DFT results

LAK on r2SCAN geometries predicts that an O atom (bonded to 3 In; 3.93 Å from the defect) at interstitial H (charge -1; as H on metal; nearest metals In at 1.9 Å, In at 2.2 Å, In at 2.5 Å, In at 3.4 Å and In at 3.6 Å) in amorphous In-Ga-Zn-O (In:Ga:Zn = 10:1:1) (remark: such values missed their lab check; a learned potential made the glass; usually not the lowest form at this charge; includes a lasting rearrangement of the glass) has a nuclear quadrupole coupling constant C_Q of ¹⁷O of 3.66 MHz. LAK on r2SCAN geometries gives an O atom (bonded to 2 In and 1 Ga; 3.49 Å from the defect) at interstitial H (charge -1; as H on metal; nearest metals In at 1.7 Å, In at 3.1 Å, In at 3.2 Å, Ga at 3.4 Å and Ga at 3.5 Å) in amorphous In-Ga-Zn-O (In:Ga:Zn = 2:2:1) (remark: such values missed their lab check; a learned potential made the glass; usually not the lowest form at this charge; includes a lasting rearrangement of the glass) a nuclear quadrupole coupling constant C_Q of ¹⁷O of 5.09 MHz.